Computed values

dicobalt hexacarbonyl tert-butylacetylene adsorbed on fluorinated rutile SnO2(110), with 4.7 terminal F and 4.7 bridging F per nm², coverage 0.78 per nm², intact
functional: RPBE-D3//r2SCAN+rVV10
remark: not checked against measurements; the gap nearly closes, so it's sensitive to the cell and method; depends on the slab's thickness
adsorption energy (negative if bound): -1.26 eV

hafnon (hafnium orthosilicate), Re_Hf center
functional: HSE
remark: spin-orbit coupling matters here, and is left out; less sure for a partly filled d or f shell; the host's gap may be too narrow
(3+/2+) CTL above the VBM: 0.78 eV
(3+/2+) CTL below the CBM: 6.46 eV
(2+/+) CTL above the VBM: 2.04 eV
(2+/+) CTL below the CBM: 5.21 eV
(+/0) CTL above the VBM: 3.12 eV
(+/0) CTL below the CBM: 4.13 eV

1T-hafnium disulphide, Mo_Hf center
functional: r2SCAN+rVV10 with HSE06 band edges
remark: less sure for a partly filled d or f shell; a charge may not be stable
(2+/+) CTL above the VBM: 0.28 eV
(2+/+) CTL below the CBM: 1.58 eV
(+/0) CTL above the VBM: 0.43 eV
(+/0) CTL below the CBM: 1.42 eV

gaseous Mo(O2CH), name: (formato)molybdenum
functional: binary-encounter-Bethe (BEB) theory on G0W0 levels//ωB97X-D3(BJ)
remark: not checked against measurements
total electron ionization cross section at 8 eV: 0.0518 Å²
total electron ionization cross section at 10 eV: 0.605 Å²
total electron ionization cross section at 12 eV: 1.49 Å²
total electron ionization cross section at 15 eV: 3.03 Å²
total electron ionization cross section at 20 eV: 5.41 Å²
total electron ionization cross section at 30 eV: 8.56 Å²

gas-phase ligand exchange PtH(CH3)(cod) + BH3 → PtH2(cod) + BH2CH3, cod: 1,5-cyclooctadiene
functional: ωB97X-D3(BJ)
molar reaction entropy Δ_rS at T = 298 K and p = 1 bar: 19.0 J/(mol K)
ΣZPE(products) − ΣZPE(reactants): 2.1 kJ/mol

gallium zinc oxide (amorphous, 5 Ga per 1 Zn), H on metal at an O vacancy holding one H (charge +1)
functional: r²SCAN
remark: such values missed their lab check, which had only other elements; a learned potential made the glass; some sites include a lasting rearrangement of the glass
unsigned quadrupolar coupling C_Q of the ²H nucleus, average of 24 sites: 0.081 MHz
²H quadrupole coupling e²qQ/h (C_Q), smallest magnitude among 24 sites: 0.060 MHz
maximum magnitude of the ²H quadrupolar coupling constant C_Q over 24 sites: 0.106 MHz
standard deviation (1σ) of the magnitude of the ²H quadrupolar coupling constant C_Q over 24 sites: 0.012 MHz
site-averaged ²H quadrupolar coupling magnitude abs(C_Q) over 7 sites bonded to 1 Ga: 0.078 MHz
site-averaged ²H quadrupolar coupling magnitude abs(C_Q) over 14 sites bonded to 2 Ga: 0.082 MHz

amorphous indium gallium zinc oxide with an atomic ratio of In:Ga:Zn = 5:1:6, O atom (bonded to 2 In and 3 Zn; 2.79 Å from the defect) at an O vacancy with one H 2.4 Å away (charge -1; as H on metal; the missing O was bonded to 1 In and 2 Zn; the metals nearest to the vacant site are Zn at 1.5 Å, Zn at 1.6 Å, In at 2.4 Å, Zn at 2.8 Å and Zn at 2.9 Å)
functional: r²SCAN
remark: not checked against measurements; a learned potential made the glass; it may ionize in a larger cell; metals trap two of the electrons, and in HSE06 such forms are almost never as stable as charge +1; without the cell's charged background, about 0.2 eV higher per unit of positive charge; with the core hole its sign may differ
initial-state oxygen 1s core-electron binding energy minus its mean value in the film without defects: 0.00 eV
O 1s binding energy shift without final-state effects, relative to the same atom in the absence of the defect: -0.07 eV

rupture of the Si–N linkage of Si(CH2SiH3)(OH)2-NHSiH3 (a molecular model of SiCN) on attack by HF together with H3PO4 in water, 3 further explicit waters, etchant at 1 mol/L, its parts already together, associative path
functional: ωB97M-V/SMD//B3LYP-D4
remark: this method missed its lab check
electronic complexation energy (reactant complex minus separated reactants): -46.9 kJ/mol
E_elec rel. to isolated reactants (TS1, Si-F formation/H transfer): -32.3 kJ/mol
electronic energy ΔE of the addition intermediate referenced to the free reactants: -95.1 kJ/mol
electronic energy of the second transition state (Si–N bond breaking) with respect to the isolated reactants: -78.5 kJ/mol
electronic energy of the exit-channel complex relative to the separated-reactant asymptote: -129.5 kJ/mol

freestanding (001)-oriented monoclinic ZrO2 (P21/c) thin film with a thickness of 6 cation layers, 2×1 cell, bare, doped with 1 Al for Zr and 1 interstitial H per 54 Å² cell, dopants in the second cation layer
functional: r2SCAN on r2SCAN+rVV10 geometries
remark: not checked against measurements
solution energy E_sol of Al from corundum and H2O, with release of monoclinic ZrO2: -0.033 eV per Al
change in E_vac(dopant side) − E_vac(far side) due to doping: -0.11 eV

F⁻-induced Si-O bond rupture with NH4⁺ present in the Si(OSiH3)3-OSiH3 cluster model of SiO2 in aqueous media, 3 further explicit waters, etchant at 1 mol/L, its parts already together, associative path
functional: PBE0-D3(BJ)/SMD//B3LYP-D4
remark: this method missed its lab check; the change with temperature is unreliable
lg(k/s⁻¹) per bond from Eyring theory at 80 °C and c(preassociated etchant) = 1 mol/L: -1.2

hydrogen transfer from cyclo[C(CH2)CCHCHCH]* to the Al-terminated D0_23-ZrAl3(110) surface, giving cyclo[C(CH2)CCCHCH]* + H*
functional: optB88-vdW//rev-vdW-DF2
remark: not checked against measurements
ΔE_rxn (species adsorbed separately): -0.20 eV

anatase titania (I4_1/amd), Cr_Ti center, charge 0, spin 1, about C2v symmetry, nucleus: O with 2 Ti at 1.88 to 1.89 Å and 1 Cr at 2.06 Å, 2.06 Å from the atom with the most spin
functional: PBEsol on HSE06 geometries
¹⁷O A_iso: 0.52 MHz
electron–nuclear dipolar coupling constant T for ¹⁷O (A∥ = A_iso + 2T): -1.80 MHz
¹⁷O C_Q: 1.29 MHz
integrated spin magnetization in the atom's Voronoi volume: 0.013 electrons

B1 magnesia, Al_Mg–Ti_Mg center, charge +1, spin 1, about C2v symmetry, nucleus: Ti with 6 O at 2.14 to 2.17 Å, part of the defect and with the most spin
functional: HSE
remark: transition-metal guests' couplings missed their lab check; the orbital term is left out, and may be large
⁴⁷Ti anisotropic hyperfine coupling b (A∥ = a + 2b): -6.09 MHz

Si-H bond oxidation by H2O2 in water (SiGe cluster model SiH(GeH3)(OH)-H), 3 further explicit waters, etchant at 1 mol/L, multistep oxidation
functional: LC-ωPBE-D3(BJ)/SMD//B3LYP-D4
remark: this method missed its lab check
free energy of the pre-reaction complex with respect to the isolated reactants at 25 °C: 25.4 kJ/mol
G_rel of the intermediate (adduct, 25 °C, separated reactants as reference): 81.9 kJ/mol
Gibbs free energy of TS2 (H–O formation, Si–H and O–O cleavage, H transfer) relative to the separated reactants at 25 °C: 144.9 kJ/mol
Gibbs free energy change from the separated reactants to the product complex at 25 °C: -427.4 kJ/mol

Al4Sb3As (P-43m), N on As's site, an ordered alloy, with the pure elements as reservoirs
functional: r2SCAN+rVV10 with HSE06 band edges
remark: not checked against measurements
defect formation energy with E_F halfway between the VBM and CBM: 0.77 eV
energetically most favorable charge state, Fermi level halfway between VBM and CBM: 0.00 e

indium zinc oxide (amorphous, 5 In per 1 Zn), O atom (bonded to 3 In and 1 Zn; 3.02 Å from the defect) at an O vacancy (charge +2; the missing O was bonded to 3 In; nearest metals In at 2.3 Å, In at 2.5 Å, In at 3.2 Å, In at 3.6 Å and In at 3.7 Å)
functional: LAK on r2SCAN geometries
remark: such values missed their lab check; a learned potential made the glass; includes a lasting rearrangement of the glass; the sign means little, as η is near 1
¹⁷O quadrupolar coupling constant C_Q: 2.84 MHz

indium gallium oxide (amorphous, 2 In per 1 Ga), O atom (neighbours Ga at 1.88 Å (which has 5 O), In at 2.07 Å (5 O), In at 2.22 Å (6 O); 3.53 Å from the defect) at an O vacancy (charge +2; the missing O was bonded to 2 In and 1 Ga; nearest metals Ga at 2.6 Å, In at 2.6 Å, In at 2.8 Å, In at 3.2 Å and In at 3.4 Å)
functional: HSE06 on r2SCAN geometries
remark: such values missed their lab check; a learned potential made the glass; includes a lasting rearrangement of the glass
¹⁷O quadrupolar coupling constant C_Q: 5.07 MHz
asymmetry parameter of the nuclear quadrupole interaction: 0.49

amorphous InGaZnO4, Zn atom (bonded to 4 O; 3.75 Å from the defect) at an O vacancy (charge +2; the missing O was bonded to 1 In and 2 Zn; nearest metals Zn at 2.0 Å, In at 2.2 Å, Zn at 2.4 Å, Ga at 2.7 Å and Ga at 2.7 Å)
functional: r²SCAN
remark: such values missed their lab check; a learned potential made the glass; the sign means little, as η is near 1
electric quadrupole interaction constant C_Q(⁶⁷Zn): 16.1 MHz
asymmetry parameter of the nuclear quadrupole interaction: 0.96

bare α-quartz SiO2(0001), closed by siloxane bridges, band of the Si-O stretch of O bonded to Hf and Si (one mode per cell) at the reacting site after the step HfCl4 → HfCl3* + Cl*, 1.4 nm² cell
functional: GGA-PBEsol
remark: not checked against measurements; the product may have lower forms; rough, from few k-points
in-plane infrared intensity I_x + I_y per cell: 180 km/mol

the reaction CH3* → CH2* + H* on Al/Cu-terminated θ-CuAl2(101)
functional: RPBE//rev-vdW-DF2
remark: not checked against measurements
ΔE_rxn (species adsorbed separately): 0.72 eV

B_i near the a-HfO2/a-InGaZn4O7 interface, 1.3 Å into the amorphous InGaZn4O7 from interface 2, bonded to 4 O at charge +3
functional: r²SCAN
remark: one site in one model; shallow levels aren't counted; includes a wider rearrangement of the stack
most stable charge state over the full E_F range of the a-InGaZn4O7 bandgap: 3 e

a single Sn adatom at a B step (with a triangular microfacet) of Ir(111)
functional: transition-state theory on PBEsol with r2SCAN+rVV10's prefactor
remark: the same calculation in r2SCAN+rVV10 missed its lab check on barriers
rate constant k(25 °C) per path for terrace hops: 6.2e+09 s⁻¹
rate constant k(100 °C) per path for terrace hops: 1.9e+10 s⁻¹
rate constant k(250 °C) per path for terrace hops: 6.5e+10 s⁻¹

amorphous indium gallium zinc oxide with an atomic ratio of In:Ga:Zn = 4:1:1, O atom (neighbours In at 2.11 Å (which has 5 O), In at 2.15 Å (5 O), In at 2.19 Å (6 O); 2.65 Å from the defect) at an O vacancy with one H 2.0 Å away (charge 0; as H on metal; the missing O was bonded to 3 In and 1 Zn; the metals nearest to the vacant site are In at 1.9 Å, Ga at 1.9 Å, In at 2.5 Å, In at 3.0 Å and Zn at 3.0 Å)
functional: LAK on r2SCAN geometries
remark: a learned potential made the glass; the structure isn't a minimum in HSE06; it may ionize in a larger cell; this form is never the stable one in HSE06
s-projected atomic spin population (PAW sphere): 0.004 electrons
spin-up minus spin-down p occupancy of the atom's PAW sphere: 0.073 electrons

Ru (P63/mmc), ordered alloy with Ca on 1 of 16 Ru sites, neutral Ru15Ca cell of symmetry P-6m2, in tension along [0001], other stresses relaxed
functional: GGA-PBEsol
remark: not checked against measurements; earlier instabilities weren't tested; the pure host has one before its peak
ideal tensile strength (first maximum of the true stress): 30.6 GPa
nominal tensile strain at the stress maximum: 17.5 %
solute-induced relative change in the host's ideal strength in tension: -35.7 %

ruthenium aluminide (Pm-3m), vacancy-assisted yttrium migration, on Ru's site, paired with a vacancy of Ru
functional: r²SCAN
Bader charge on Y at the saddle point: 1.37 e
magnetic moment of Y at the transition state: 0 μB
V_rel (saddle point): 17.2 Å³
d_min(Y-Al) at the TS: 2.77 Å
d_min(Y-Ru) at the TS: 2.88 Å

conversion of adsorbed CpRh(cod) into adsorbed CpRh(cyclo[CH2CH2CHCHCH2CHCHCH]) plus adsorbed H on rhodium (211), cod: 1,5-cyclooctadiene
functional: rev-vdW-DF2
remark: this method missed its lab check; an adsorbate's ring lies on the surface, and has nearly left its metal
intrinsic activation energy of the surface step, from the adsorbed reactant: 0.43 eV

tantalum metal (P4_2/mnm), Mn solute
functional: r²SCAN
remark: this method missed its lab check
Q_int (equilibrium, from the most stable site): 3.45 eV

aqueous cleavage of the Si-P bond of SiH2(OH)-PH2 (a cluster model of phosphorus-doped silicon) by HF with H3O⁺, 3 further explicit waters, etchant at 1 mol/L, its parts already together, associative path
functional: ωB97M-V/C-PCM//B3LYP-D4
remark: this method missed its lab check
Gibbs energy of the fourth transition state relative to the separated reactants (Si-P breaks, Si-O breaks and H transfer, 25 °C): -23.4 kJ/mol
Gibbs free energy change from the separated reactants to the product complex at 25 °C: -77.4 kJ/mol

HfI4(a) + H(a) → HfI3(a) + HI(a) step on the Si termination of HfSi(210) (axis lengths b < c < a)
functional: harmonic transition-state theory on rev-vdW-DF2
remark: this method missed its lab check on barriers
log10(k_f/s⁻¹) at 200 °C, per site at unit coverages: -7.4
log10(k_f/s⁻¹) at 300 °C, per site at unit coverages: -3.7
log10(k_f/s⁻¹) at 400 °C, per site at unit coverages: -1.2
lg(k_rev/s⁻¹) at 300 °C, site-normalised, unit coverages: 7.5

amorphous indium gallium zinc oxide with an atomic ratio of In:Ga:Zn = 3:2:1, O atom (bonded to 2 In and 2 Zn; 3.75 Å from the defect) at interstitial H (charge -1; as H on metal; nearest metals Ga at 1.6 Å, Zn at 1.8 Å, Ga at 2.9 Å, Ga at 3.2 Å and In at 3.4 Å)
functional: HSE06 on r2SCAN geometries
remark: such values missed their lab check; a learned potential made the glass; usually not the lowest form at this charge
¹⁷O quadrupolar coupling constant C_Q: -2.36 MHz

amorphous HfO2 layer between (001)-oriented Ti3AlC electrodes, O atom (bonded to 3 Hf at 2.03 to 2.27 Å and 1 La at 2.28 Å; bonded to the added La; 3.4 Å into the amorphous HfO2 from the electrode's outer plane) at La on Hf's site (2.7 Å into the amorphous HfO2 from the electrode's outer plane) in a stack
functional: LAK ΔSCF on r2SCAN geometries
remark: atoms' shifts narrowly missed their lab check; one small model of the interface; the stack's own moments are left out; the shift's zero is unsure by a few tenths of an eV
O 1s XPS chemical shift from the mean binding energy 3–5.5 Å from the metal electrode in defect-free amorphous HfO2: -0.31 eV

one Al atom adsorbed on the Cu(110) slab with an applied equibiaxial tensile strain of 1.5%
functional: transition-state theory on r2SCAN+rVV10
remark: not checked against measurements
hopping rate per path in the easiest direction at 25 °C: 1.6e+09 s⁻¹
hopping rate per path in the easiest direction at 100 °C: 7.3e+09 s⁻¹
hopping rate per path in the easiest direction at 250 °C: 4.2e+10 s⁻¹
hopping rate per path in the easiest direction at 400 °C: 1.1e+11 s⁻¹